First-principles data

| Compound | Symmetry | System | Method | Remark | dρ_0/dc (c → 0) [μΩ cm per at.%] |
|---|---|---|---|---|---|
| CoSi2 (cobalt disilicide) | #225 | one excess B atom, having taken the site of one Co, which it pushed off | r2SCAN + defect scattering theory | not checked against measurements; less reliable, as a host atom has left its site; probably only metastable against splitting into two defects | 17.3 |